Calculated properties

Formula, Symmetry, System, Method, Remark, Result
tetragonal SrTiO3, I4/mcm, "Ir on Ti's site, net spin 3 μB at charge +2 and 2 μB at charge +1", DD-r2SCAN, "the carrier changes its orbital on the way; depends on the cell's size; may include a distortion of the host itself; from an extrapolated curve; such barriers missed their lab check, and real ones can be far lower", classical capture barrier from the configuration-coordinate curves (electron capture at charge +2) 0.53 eV
B4 ZnO, -, "point defect Ru_{Zn}, μ_tot(q = +1) = 5 μB, μ_tot(q = 0) = 4 μB", DD-r2SCAN, "such barriers missed their lab check, and real ones can be far lower", classical capture barrier from the configuration-coordinate curves (electron capture at charge +1) 0.01 eV; Marcus capture barrier (electron capture at charge +1) 0.01 eV; classical capture barrier from the configuration-coordinate curves (hole capture at charge 0) 1.07 eV; Marcus capture barrier (hole capture at charge 0) 0.98 eV
wurtzite GaN, #186, "Fe_{Ga}-In_{Ga} complex, μ_tot(q = +1) = 4 μB, μ_tot(q = 0) = 5 μB", HSE06, "from an extrapolated curve; such barriers missed their lab check, and real ones can be far lower", classical capture barrier from the configuration-coordinate curves (hole capture at charge 0) 0.07 eV; Marcus capture barrier (hole capture at charge 0) 0.08 eV
α-Al₂O₃, -, "point defect As_{O}, spin magnetic moments of 0 and 1 μB in charge states +3 and +2, respectively, metastable in charge state +2", HSE06, "it has rearranged away from the named sites; one charge is never the lowest (negative U); from an extrapolated curve; such barriers missed their lab check, and real ones can be far lower", classical capture barrier from the configuration-coordinate curves (electron capture at charge +3) 0.56 eV
diamond-cubic Ge, #227, "In_{Ge}-In_{Ge} complex, μ_tot(q = -1) = 1 μB, μ_tot(q = -2) = 0 μB", HSE06, "the pair isn't bound at some charges; from an extrapolated curve; such barriers missed their lab check, and real ones can be far lower", classical capture barrier from the configuration-coordinate curves (hole capture at charge -2) 0.50 eV
bixbyite In2O3, Ia-3, "Sn on In's site next to a vacancy of O, on the In site with 6 O neighbours at a mean 2.19 Å, net spin 0 μB at charge +3 and 1 μB at charge +2", HISS, "one charge is never the lowest (negative U); the pair isn't bound at some charges; the host also self-traps holes; such barriers missed their lab check, and real ones can be far lower", classical capture barrier from the configuration-coordinate curves (hole capture at charge +2) 1.10 eV
ordered Hf₀.₅Zr₀.₅O₂, #7, "V_{O}-V_{O} complex, O site with Hf×2, Zr×1 at ⟨d⟩ = 2.11 Å plus O site with Hf×2, Zr×2 at ⟨d⟩ = 2.19 Å, spin moment 1 μB at q = +3, 0 μB at q = +2, metastable configuration for q = +3", HSE06, "one charge is never the lowest (negative U); the pair isn't bound at some charges; from an extrapolated curve; such barriers missed their lab check, and real ones can be far lower", classical capture barrier from the configuration-coordinate curves (electron capture at charge +3) 0.38 eV
baddeleyite (ZrO₂), -, "point defect Zrᵢ, μ_tot(q = +4) = 0 μB, μ_tot(q = +3) = 1 μB", HISS, "an unsure charge correction; from an extrapolated curve; such barriers missed their lab check, and real ones can be far lower", classical capture barrier from the configuration-coordinate curves (electron capture at charge +4) 0.85 eV